Calculated properties

1. fluorinated rutile TiO2(110), with 5.2 terminal F and 5.2 bridging F per nm², etch step *TiF + HCl(g) → *TiF-Cl + H (on 1 O) (HCl splitting its H-Cl bond), 1.15 nm² cell: r2SCAN+rVV10 (remark: sensitive to the slab's thickness; the surface is metastable, as it has a lower form) Bader charge of the reacting Ti atom at the transition state 2.34 e, Bader charge of the reacting O atom at the transition state -1.22 e, Bader charge of the reacting Cl atom at the transition state -0.45 e, Bader charge of the reacting H atom at the transition state 0.49 e
2. α-cristobalite SiO$_2$(101) with a single-silanol density of 4.9 nm⁻², reaction O-Ti(OEt)3* + H → O-Ti(OEt)2* + EtOH (ligand's removal by a hydrogen atom; following O-H* + Ti(OEt)4 → O-Ti(OEt)3* + EtOH; the grafted Ti is bonded to one O of the surface), A$_{cell}$ = 1.63 nm²: r2SCAN+rVV10 (remark: charges from the smooth valence density) Bader charge of the reacting Ti atom at the transition state 2.16 e, Bader charge of the reacting O atom at the transition state -1.02 e, Bader charge of the reacting H atom at the transition state -0.01 e